Task: estimate the r2SCAN+rVV10 result for the reaction SiCl4(g) → SiCl3* + Cl* (dissociative adsorption) at two neighbouring atoms of a step's edge (bare Si and bare Si) on otherwise H-covered Si(001)-2×1 with unrebonded SB steps (4.73 nm² cell).
Answer: d(Si–Si) at the TS (bond formed) 3.08 Å, TS distance between the Cl and Si atoms that become bonded 3.58 Å, transition-state interatomic distance of the Si–Cl bond broken in the reaction 2.09 Å and lower bound on ν‡ (imaginary mode, absolute value) 130 1/cm